Formula; Space group; System; Method; Remark; Result; experimental value
SnPtS2Se2; P2/m; -; DFT-LDA; -; calculated band gap 0.64 eV; -
CrSi2 (chromium silicide); P6_422; V_Cr^{0}, supercell of 27 atoms, under chromium-rich conditions; LAK; doubtful: it includes the strain energy of another functional's geometry; formation energy 2.63 eV; -
zinc-blende CdS; F-43m; (110) surface, 14.4 Å film; HSE06@PBE; -; ionization potential 6.63 eV; CdS (phase not stated): ionisation energy = 6.7 eV (single crystal, (110) face, 1x1 surface)
normal spinel Zn2SnO4; Fd-3m; -; DFT (PBE); -; lattice constant a 8.769 Å; a = 8.66 Å (spinel)